Calculated properties

- tetragonal InPt6Cr [P4/mmm], Nb_Cr, 1 of 4 replaced: BEEF-vdW electronic density of states near the Fermi level (within about 0.4 eV) 0.826 states/eV per atom, near-EF spin polarization 35.86 %, total spin moment ms of the cell 8.527 Bohr magnetons, highest spin moment of any atom 2.855 Bohr magnetons
- SrNi2In2, (001) film, about 10 Å thick (on the ordered crystal's own axes), with Tl for the outermost In: GGA-PBEsol calculated E_gap 0.00 eV
- CaPbGeO4 [Fdd2]: PBEsol0 mean atomic volume 14.6 Å^3/atom
- Ti6CSb2 [P-62m], B substituting for C, 1 in 6: r²SCAN unit cell dimension a 6.977 Å, lattice parameter c 3.466 Å, ⟨d⟩ from the doped site to its 9 NNs 2.450 Å, relative change in volume per atom 0.519 %
- rhombohedral SnTi4Te8 [R-3m], N_i[0], 26-atom simulation cell, with respect to the elemental phases: r2SCAN+D3(BJ) (remark: doubtful: it includes the strain energy of another functional's geometry) E_form -0.71 eV
- Cd3HgS3Se [Cm], Cu substituting for Hg, 1 in 4: r²SCAN (remark: doubtful: the moment doesn't fit the electron count, so bands are partly filled on this k-mesh) calculated maximum gap around the Fermi energy 0.719 eV, calculated HOMO-LUMO gap 0.000 eV
- hexagonal Na8SbSe7 [P-6m2], closely spaced impurity pair: r²SCAN minimum distance between the two antimony atoms 2.689 Å
- rhombohedral Sn3Au3In(0001) surface [R-3], t_film = 11.9 Å: SCAN+rVV10 calculated E_gap 0.00 eV
- orthorhombic Cd3S2Se [Fdd2], Sb_Se, 1 of 4 replaced: r²SCAN substitutional energy 2.55 eV
- monoclinic InZn2AgSr [C2]: r2SCAN+SOC electronic density of states near the Fermi level (within about 0.4 eV) 0.473 states/eV per atom
- rhombohedral FeMn [R-3m]: GGA-PBEsol (remark: doubtful: the cells may be in different spin or electronic states, so their differences needn't come from the stated change) electronic density of states near the Fermi level (within about 0.2 eV) 1.588 states/eV per atom, near-EF spin polarization 6.88 %, highest spin moment of any atom 0.227 Bohr magnetons
- trigonal ZnVSrF6(11-20) surface [P312], t_film = 5.4 Å: GGA-PBEsol net magnetic moment μ 0.33 μB per atom